compound & case & functional & Mo–O(carboxyl) distance [Å] & Mo–O(oxo) bond distance [Å] \\
\hline
[MoO$_{3}$(C$_{2}$H$_{3}$O$_{2}$)]⁻ anion in water & tetrahedral, singlet, ligand bound by 1 carboxyl O; ligand, in any protonation state: acetate & B3LYP-D4/C-PCM with no outer waters & 1.977 & 1.729 \\